Calculated properties

formula, symmetry, theory, result
CaTe3O8, C2/c, HSE06 hybrid DFT, calculated least direct gap 3.78 eV; calculated band gap with spin-orbit coupling 3.63 eV
Li10BaMg2, Fmmm, r2SCAN+rVV10, magnetic moment 0.00 μB per atom
Ni5GeSe2, "I4/mmm, #139", r2SCAN meta-GGA, formation energy -0.33 eV per atom
LiPa3O8, "Pm-3m, #221", r2SCAN meta-GGA, magnetic moment 0.00 μB per atom
(021) SrMg9Ag3 surface, "C2/m, #12", r2SCAN meta-GGA, surface energy 0.78 J/m²
Sr3Nb2O8, "R-3m, #166", r2SCAN meta-GGA, formation energy -3.14 eV per atom
HgTeSe2, "P21/c, #14", r2SCAN+rVV10, bulk modulus 20 GPa
Nd2InTe, "R-3m, #166", r2SCAN+rVV10, formation energy -1.11 eV per atom